Calculated properties

Calculations on cubic BaSrAlNbO₆ (F-43m) with DFT-LDA (remark: doubtful: the cell and its end members may not have kept one structure) yield a Sr₂AlNbO₆–Ba₂AlNbO₆ mixing energy (Fm-3m endmembers as reference) of 8.82 meV atom⁻¹.